Computed values

## TiSi4C5 in Imm2
HSE results
theoretical minimum vertical band gap: 2.049 eV

## Cu$_2$HgSiSe$_2$Te$_2$ in Fmm2, No. 42
HSE results
theoretical energy gap: 0.74 eV

## ordered Mg$_{0.6}$Zn$_{0.4}$O in R-3m, No. 166, P = 6 GPa
PET-OMAD-S (machine-learned potential) results
isotropic average of the lattice thermal conductivity tensor at 300 K: 11.38 W/(m K)
lattice thermal conductivity κ$_⊥$ (normal to c) at 300 K: 13.20 W/(m K)
c-axis component of the lattice thermal conductivity tensor at 300 K: 7.722 W/(m K)
mean κ$_{lat}$ of the monoisotopic crystal at T = 300 K: 11.74 W/(m K)

## CuNiO$_2$ in C2/m, No. 12, (001)-plane biaxial strain: +0.5%
r²SCAN results
remark: doubtful; without LO-TO splitting
highest Γ-point phonon frequency: 545 cm⁻¹

## VGe$_2$ in Fddd, No. 70
HSE results
theoretical energy gap: 0.00 eV

## BaMgN$_{12}$ in F222, No. 22
LDA results
theoretical energy gap: 3.04 eV

## Pt$_2$S$_2$SeTe in P3m1, No. 156
rev-vdW-DF2 results
E$_f$: -0.39 eV atom⁻¹

## ZrCuSn in P-6m2, No. 187
rev-vdW-DF2 results
N(E) within ~0.4 eV of E$_F$: 0.443 states/eV per atom

## V5Pt in C2/m, on the lattice of Ta5Pt
GGA-PBEsol results
remark: without LO-TO splitting
highest Γ-point phonon frequency: 216 cm⁻¹

## GeSi$_3$C$_3$Sn in Cm, No. 8
vdW-DF3-opt1 results
volume: 13.9 Å³/atom

## C$_2$N$_2$ in Pbca, No. 61
HSE06+D3 results
volume: 17.4 Å³/atom

## BaNiZnBr$_6$ in P312, No. 149
r²SCAN results
maximum local spin moment: 1.564 Bohr magnetons

## HgPbCl6 in R-3, on the lattice of HgSnCl6
HSE results
theoretical minimum vertical band gap: 1.728 eV

## CaMgZn$_2$Bi$_2$N$_6$ in P1, No. 1
r²SCANh+SOC results
energy of mixing ΔE$_{mix}$ (reference states: CaMg$_3$Bi$_2$N$_6$ and CaZn$_3$Bi$_2$N$_6$, both in space group P1): -2.141 meV atom⁻¹

## TaNb$_2$Pt$_3$Al$_6$ in Cmmm, No. 65
HSE results
volume: 15.5 Å³/atom

## Pt2Ni4AlGe5 in I4/mmm
r²SCAN+rVV10 results
N(E) within ~0.4 eV of E$_F$: 0.397 states/eV per atom